Calculated properties

At the RPBE level, the fcc Al Σ5(210)[001] symmetric tilt grain boundary with substitutional Hg (one Hg atom per 0.18 nm² of boundary, pulled along its normal at 0 K with the lateral lattice held, 32-site bicrystal 4.0 Å across at its narrowest with boundaries 15 Å apart, strain counted from the clean bicrystal's length, tension positive) shows an axial stress at an applied strain of 0% of -2.7 GPa, an axial stress at an applied strain of 3% of 0.2 GPa, an axial stress at an applied strain of 6% of 2.4 GPa, an axial stress at an applied strain of 9% of 4.1 GPa, an axial stress at an applied strain of 12% of 5.2 GPa and an axial stress at an applied strain of 12.75% of 5.2 GPa.

At the DFT-PBEsol level, interstitial B at the Σ7 (321)[-111] symmetric tilt grain boundary in bcc W (one B atom per 0.38 nm² of boundary, pulled along its normal at 0 K with the lateral lattice held, 60-site bicrystal 5.5 Å across at its narrowest with boundaries 13 Å apart, strain counted from the clean bicrystal's length, tension positive) shows an axial stress at an applied strain of 0% of -4.1 GPa, an axial stress at an applied strain of 3% of 9.0 GPa, an axial stress at an applied strain of 6% of 19.6 GPa, an axial stress at an applied strain of 9% of 28.0 GPa, an axial stress at an applied strain of 12% of 34.5 GPa and an axial stress at an applied strain of 15% of 38.5 GPa.

At the DFT-PBEsol level, a perfect crystal of fcc Cu (pulled normal to (210) at 0 K with the lateral lattice held and no shear, in its smallest cell, which allows no slip, tension positive) shows an axial stress at an applied strain of 33.75% of 23.6 GPa, an axial stress at an applied strain of 34.5% of 23.5 GPa, an axial stress at an applied strain of 36% of 23.5 GPa, an axial stress at an applied strain of 39% of 23.4 GPa and an axial stress at an applied strain of 42% of 23.3 GPa.

At the DFT (r2SCAN) level, Re substituting for Mo at the Σ5 (310)[001] symmetric tilt grain boundary in bcc Mo (one Re atom per 0.31 nm² of boundary, pulled along its normal at 0 K with the lateral lattice held, 52-site bicrystal 5.2 Å across at its narrowest with boundaries 13 Å apart, strain counted from the clean bicrystal's length, tension positive) shows an axial stress at an applied strain of 12% of 27.0 GPa.